Computed values

ScAlO3 (#194)
functional: MACE-MPA-0 (machine-learned potential)
remark: without LO-TO splitting
top optical phonon: 714 cm⁻¹

C22H24Se4 (#2)
functional: rVV10
remark: doubtful: the cell isn't fully relaxed; without LO-TO splitting
top optical phonon: 3117 cm⁻¹